| formula | space group | case | method | remark | result |
|---|---|---|---|---|---|
| silicon dangling bond back-bonded to three carbon atoms near the interface of SiO2 with the (11-20) face of 4H-SiC | - | 0.8 Å into the 4H-SiC from interface 1, total charge 0, reaction: Si-H + H′2 → Si-H′ + HH′ | r²SCAN | one path at one site in one model; an end point may not be fully relaxed; the path dips below its end; the products have a lower arrangement; the same calculation in HSE06 missed its lab check | final-state energy E_FS measured from the neutral passivated site and gas-phase H2 at infinite separation 0.16 eV |
| cubic Rh | Fm-3m, No. 225 | free-standing (111) slab, 3.08 nm thick,, slab of 14 atomic layers, ordered H adlayer (8 atoms/nm²) on the top surface | RPBE on rescaled r²SCAN geometries | functionals differ widely on its moments | electronic density of states D(E_F) per atom of the conducting material 1.49 states/(eV atom) |
| bixbyite-structured In2O3 (111) surface without adsorbates | - | etch step *OH + *OH → *O + H2O(g) (H2O forming from OH and a neighbouring OH; once the site has reacted with 2 HCl), 1.78 nm² supercell | HSE06-D3(BJ)//r²SCAN+rVV10 | not checked against measurements; other bonds change too; the initial surface may have a lower form | reaction energy (to the separated products, at the best site found) 2.07 eV |
| cubic AlRh | Pm-3m, No. 221 | gallium incorporated on the rhodium sublattice, Δμ_i ≤ 0 and vacancy E_f ≥ 0 as the only bounds on the rich limits, no limits from other compounds | r²SCAN | not checked against measurements | dissolution energy of Ga from bulk Ga (Rh-rich) 3.19 eV; dissolution energy of Ga from bulk Ga (Al-rich) 1.41 eV |
| alpha-Al2O3 | R-3c | Hf on Al's site next to a vacancy of Al, charge -1, spin 1/2, about C1 symmetry, nucleus: Al with 6 O at 1.84 to 1.99 Å, 1.99 Å from the atom with the most spin | r²SCAN on HSE06 geometries | - | ²⁷Al nuclear quadrupole coupling constant (NQCC) 4.26 MHz; local spin population from Voronoi analysis -0.006 electrons |
| a free-standing (001) film of 6 cation layers cut from polar orthorhombic (Pca21) ZrO2 | - | polar axis c, 1×2 cell, with 2 × (OH⁻ added on the positive face and H⁺ added on the negative face), doped with 1 Zn for Zr and 1 O vacancy per 53 Å² cell, dopants in the outermost cation layer at the polarization's negative face | r²SCAN on r²SCAN+rVV10 geometries | not checked against measurements | E_sol (wurtzite ZnO consumed, monoclinic ZrO2 released) -0.028 eV per Zn |
| a shorted capacitor of wurtzite Zn0.67Mg0.33O (0001) between Ti-ended TiB2(0001) electrodes | - | 8 cation planes thick, ordered alloy with zigzag chains of the rarer cation, AlB2-type TiB2 strained to fit the film, single domain | LDA on r²SCAN+rVV10 geometries | not checked against measurements; the electrode is strained by up to 7.3%; an interface reacted; carriers spilled into the film in r2SCAN+rVV10, so barriers and fields reflect a pinned band edge, not the interface | out-of-plane electric field in the film (negative when opposite to the polarization) 7.4 MV/cm |
| cubic NSc | Fm-3m, No. 225 | sheared along [1-10] on (110), cell otherwise free to relax | RPBE | past the first instability in r2SCAN | true shear stress at a shear strain of 7% 8.38 GPa; true shear stress at a shear strain of 10.5% 11.9 GPa; true shear stress at a shear strain of 14% 14.5 GPa; true shear stress at a shear strain of 17.5% 16.6 GPa; true shear stress at a shear strain of 21% 17.7 GPa; true shear stress at a shear strain of 24.5% 18.4 GPa |
| ZrCl4···GeH3 pre-reaction complex for gas-phase abstraction leading to ZrCl3 + GeH3Cl | - | doublet state | ωB97M-V//ωB97X-D3(BJ) | not checked against measurements | H(298 K) − ΣH(free reactants, 298 K) -15.8 kJ mol⁻¹ |
| reaction of Hf(CH3O)4 with CH3SH to form Hf(CH3O)3(CH3S) and CH3OH in the gas phase | - | - | transition-state theory with Eckart tunneling on ωB97M-V//ωB97X-D3(BJ) | this method missed its lab check on rates | log₁₀ reaction probability per collision (100 °C, high-pressure limit) -7.6; log₁₀ reaction probability per collision (200 °C, high-pressure limit) -7.0; log₁₀ reaction probability per collision (300 °C, high-pressure limit) -6.6; log₁₀ reaction probability per collision (400 °C, high-pressure limit) -6.2 |
| [GeCl(OH)2]− in water | - | trigonal pyramidal, S = 0 | ωB97M-V/SMD//B3LYP-D4 with no outer waters | - | highest occupied molecular orbital (HOMO) energy -8.310 eV; LUMO level (possibly a diffuse orbital) 1.122 eV; ΔG_solv (implicit solvent) -246.7 kJ mol⁻¹; dipole moment (origin at the center of mass) 3.71 D |
| amorphous InGaZnO4 (cooled at 3 K/ps) | - | Zn atom (with a share of the trapped electrons; neighbours O at 1.96, 2.21 and 2.31 Å; nearest metal Zn at 2.53 Å; 1.57 Å from the defect) at an O vacancy with one H 3.4 Å away (charge -1; as H on metal; the missing O was bonded to 2 Ga and 2 Zn; the metals nearest to the vacant site are Zn at 1.3 Å, Zn at 1.6 Å, Ga at 2.3 Å, In at 2.8 Å and Ga at 3.2 Å) | r²SCAN | such values missed their lab check; a learned potential made the glass; it may ionize in a larger cell; metals trap two of the electrons, and in HSE06 such forms are almost never as stable as charge +1 | ⁶⁷Zn C_Q -29.3 MHz; EFG tensor asymmetry 0.21 |
| hexagonal Si2V | P6_222, No. 180 | free-standing (10-11) slab, 1.07 nm thick,, 23 atomic layers, symmetric Si termination, as-cut d_12 = 0.60 Å to the subsurface Si layer | r²SCAN | magnetic here, unlike the bulk, perhaps spuriously; functionals differ widely on its moments | highest atom-resolved magnetic moment 0.30 μB; minimum local magnetic moment (negative if antiparallel to the largest) -0.01 μB; sum of local magnetic moments per 29-atom cell 1.08 μB |
| Ir(111) surface with a 1/4 ML (2×2) oxygen overlayer in fcc hollow sites | - | Mo atom (in Cl4Mo; bonded to 4 Cl, and to O and 2 Ir of the surface) of reacted MoCl5 (split into Cl4Mo (on Ir and O) and Cl (on Ir)), coverage 0.98 × 10¹⁴ cm⁻² | PBEsol ΔSCF on r²SCAN+rVV10 geometries | its lab check passed, but had no case like this; its calibration, in a metal, may not carry over; other products may be lower; less sure for a transition metal in a compound | Mo 3d5/2 BE (vs. E_F, one-point calibration to experiment) 229.24 eV |
| Si(100)-p(2×2) (clean, buckled dimers) | - | N atom (in C2H6N; bonded to 2 C, and to Si of the surface) of reacted Ta(NMe2)5 (split into C6H18N3Ta (on Si) and 2 × C2H6N (on Si)), coverage 0.85 × 10¹⁴ cm⁻² | PBEsol ΔSCF on r²SCAN+rVV10 geometries | not checked against measurements; other products may be lower | N 1s binding energy shift with respect to N bonded to 2 C and Ta in gaseous pentakis(dimethylamido)tantalum, average of 5 such atoms 0.43 eV |
| amorphous oxide of In and Ga in the atomic ratio 1:1 | - | O atom (bonded to 3 Ga; 3.95 Å from the defect) at an O vacancy (charge +2; the missing O was bonded to 2 In and 2 Ga; nearest metals Ga at 2.0 Å, Ga at 2.1 Å, In at 2.4 Å, In at 2.5 Å and Ga at 3.2 Å) | LAK on r²SCAN geometries | such values missed their lab check; a learned potential made the glass | ¹⁷O quadrupole coupling constant (C_Q) 5.35 MHz |